SrZn2O3 (Immm) was studied in r2SCAN, where its lattice thermal conductivity in its best direction at 300 K by the Boltzmann equation in r2SCAN equals 4.95 W/(m K).
HfZr$_{5}$C$_{5}$ (No. 8) was studied in r2SCAN, where its bulk modulus equals 194 GPa.
Within r2SCAN, BaNiAl$_{4}$ (No. 63) is found to have a reflectance at 58.4 nm by TDDFT of 2.8 %, a reflectance at 30.4 nm by TDDFT of 0.29 %, a depth of absorption at 58.4 nm by TDDFT of 21.5 nm and a depth of absorption at 30.4 nm by TDDFT of 81.5 nm.
Within HSE06, on the structure from r2SCAN+rVV10, of the electrons alone, at long wavelengths, Cd$_{2}$TeSe (No. 115) is found to have a birefringence in HSE06 of 0.003 and a refractive index in HSE06 of 2.575.
Within r2SCAN, Sc$_{3}$PS$_{2}$ (No. 71) is found to have a resistivity at 300 K of a square wire 8 nm wide in r2SCAN, with any correction for spin-orbit coupling of 24.6 μΩ cm, a Drude lifetime of the electrons at 300 K in r2SCAN, with any correction for spin-orbit coupling of 9.8 fs, a phonon-limited resistivity at 77 K by Ziman's formula of 1.93 μΩ cm, a plasma energy in r2SCAN, with any correction for spin-orbit coupling of 5.17 eV, a rise of the phonon-limited resistivity with temperature at 300 K in r2SCAN, with any correction for spin-orbit coupling of 0.388 % per K and a ratio of the highest to the lowest resistivity by direction in r2SCAN, with any correction for spin-orbit coupling of 1.51.
The (100) face of MnCr$_{2}$Se$_{4}$ (No. 12) was studied in r2SCAN, where its surface energy equals 0.55 J/m2.
Mg6MnO8 (Fm-3m) was studied in r2SCAN, where its density equals 3.73 g/cm³, its energy above competing phases equals -13 meV/atom and its cohesive energy equals 5.24 eV/atom.
Within r2SCAN+U, Sr16V8O31 (P1) is found to have a volume of 13.6 Å³/atom.
BaAg2SnS4 (I222) was studied in DD-RSH-CAM with spin-orbit coupling, where its calculated band gap equals 1.93 eV. In the lab, it shows a band gap of 1.77 eV (orthorhombic, single crystal).
FeZn (No. 123) was studied in r2SCAN, where its density equals 8.04 g/cm³, its energy above competing phases equals 9 meV/atom, its cohesive energy equals 3.07 eV/atom and its states at Fermi level equals 0.40 per eV per atom.
Within Boltzmann equation in r2SCAN, Zn$_{2}$AsI (No. 122) is found to have a share of the lattice thermal conductivity that is tunnelling between modes at 300 K by the Boltzmann equation in r2SCAN of 20.45 %, a ratio of the best direction's lattice thermal conductivity to the worst's at 300 K by the Boltzmann equation in r2SCAN of 1.18, a lattice thermal conductivity in its worst direction at 300 K by the Boltzmann equation in r2SCAN of 0.82 W/(m K), a mean width of the phonons, as a share of their frequency, at 300 K by the Boltzmann equation in r2SCAN of 5.74 % and a mean lattice thermal conductivity at 300 K by the Boltzmann equation in r2SCAN of 0.87 W/(m K).
Al$_{4}$CO$_{4}$ (aluminium tetraoxycarbide) (No. 36) (temperature: 300, mass of: Al, mass: 58.0) was studied in Boltzmann equation in r2SCAN, with Al's mass set to 58, where its mean lattice thermal conductivity at 300 K by the Boltzmann equation in r2SCAN, with one element's mass changed equals 37.85 W/(m K), its lattice thermal conductivity in its best direction at 300 K by the Boltzmann equation in r2SCAN, with one element's mass changed equals 46.84 W/(m K), its lattice thermal conductivity in its worst direction at 300 K by the Boltzmann equation in r2SCAN, with one element's mass changed equals 29.28 W/(m K), its ratio of the best direction's lattice thermal conductivity to the worst's at 300 K by the Boltzmann equation in r2SCAN, with one element's mass changed equals 1.60, its mean lattice thermal conductivity with one isotope of each element at 300 K by the Boltzmann equation in r2SCAN, with one element's mass changed equals 37.88 W/(m K) and its mean width of the phonons, as a share of their frequency, at 300 K by the Boltzmann equation in r2SCAN, with one element's mass changed equals 0.50 %.